DFT results

PBEsol + transition-state theory with r2SCAN vibrations run on orthorhombic ReAl₆ (Cmcm), stoichiometric crystal (remark: the same calculation in r2SCAN missed its lab check on diffusion in compounds; a lower path may exist) finished: Ea of the net-transport (non-tracer) diffusivity of Al along b at 300 °C = 1.80 eV, log10 D_Al (cm²/s) at 100 °C, ∥ b, net transport, not tracer = -26.3, log10 D_Al (cm²/s) at 300 °C, ∥ b, net transport, not tracer = -17.8, log10 D_Al (cm²/s) at 400 °C, ∥ b, net transport, not tracer = -15.4